Calculations on $\mathrm{P_{Si}}$ in ordered Li$_{2}$MgSi$_{0.5}$Ge$_{0.5}$ (Cmm2, #35) (1 in every 4 substituted) with r²SCAN (remark: doubtful) yield a calculated widest gap near the Fermi level of 0.254 eV. With r2SCAN-L, we obtain for the (100) face of MgZrRh (P4/nmm, #129) (13.0 Å slab) a density of states within about 0.2 eV of the Fermi level of 0.652 states/eV per atom. With PET-MAD-S 1.6 (machine-learned potential), we obtain for MgHfSb (P4/nmm, #129) an elastic constant C44 of 33.78 GPa, a Poisson's ratio (Hill average) of 0.263, a longitudinal speed of sound in a polycrystal of 3.960 km/s, a transverse speed of sound in a polycrystal of 2.246 km/s and an elastic Debye temperature of 262.7 K. With GGA-PBEsol, we obtain for the (110) face of Zr$_{2}$Ni$_{2}$GeSb (I$\bar{4}$2d, #122) (6.3 Å slab) a surface energy of 1.75 J/m².